r2SCAN predicts that a neutral missing zirconium atom ($\mathrm{V_{Zr}}$) in ordered MgZr$_{0.5}$Ti$_{0.5}$N$_{2}$ (P2/m) (48-atom supercell) (remark: doubtful: the moment doesn't fit the electron count, so bands are partly filled on this k-mesh) has a calculated widest gap near the Fermi level of 0.795 eV and a calculated gap between filled and empty levels of 0.000 eV.

TM gives W substituting for V in Cs2AgVS4 (Fddd) (1 in 4) a calculated widest gap near the Fermi level of 1.391 eV and a calculated gap between filled and empty levels of 0.000 eV.

HSE06 gives tin-site titanium ($\mathrm{Ti_{Sn}}$) in stannite-type SnCdCu$_{2}$S$_{4}$ (site fraction 1/4) a calculated widest gap near the Fermi level of 1.616 eV and a calculated gap between filled and empty levels of 1.616 eV. In experiments on undoped SnCdCu2S4 (tetragonal, I-42m), the band gap is 1.38 eV.

r2SCAN predicts that Mg3V2O8 (Cmce) has a calculated widest gap near the Fermi level of 3.702 eV and a calculated gap between filled and empty levels of 3.702 eV. When it is measured, the optical gap is 3.85 eV (fundamental absorption boundary, optical absorption).